Calculated properties

Compound & System & Theory & Remark & C_Q(¹⁷O) [MHz] \\
\hline
amorphous-phase InGaZnO4 & O atom (bonded to 1 In, 1 Ga and 2 Zn; 3.17 Å from the defect) at interstitial H (charge -1; as a hydroxyl; nearest metals Zn at 2.4 Å, In at 2.6 Å, In at 2.6 Å, Zn at 2.8 Å and In at 3.2 Å) & HSE06 on r2SCAN geometries & such values missed their lab check; a learned potential made the glass; it may ionize in a larger cell; metals trap two of the electrons, and in HSE06 such forms are almost never as stable as charge +1; includes a lasting rearrangement of the glass & -1.46 \\